{"formula": "Zr3O3N2", "sg": "C2/c", "case": "(11-2)-oriented surface", "xc": "r2SCAN", "ionization energy [eV]": 5.54}